| Crystal | System | Method | Remark | Vertical transition level relative to the valence band maximum of GaAs, q = -2 → -1 [eV] | Lattice relaxation energy following the vertical -2 → -1 transition [eV] | Mass-weighted structural difference between the equilibrium geometries in charge states -1 and -2 [amu^½ Å] |
|---|---|---|---|---|---|---|
| oxygen vacancy near the interface between Al2O3 and As-terminated GaAs(001) | 1.8 Å into amorphous Al2O3 from interface 1, the upper As-terminated GaAs(001) face against Al2O3, site bonded to 3 Al | HSE06 hybrid DFT | one site in one model; one charge is only metastable; the glass itself may hold the carrier; this method missed its lab check; includes rebonding | 0.08 | 1.34 | 8.2 |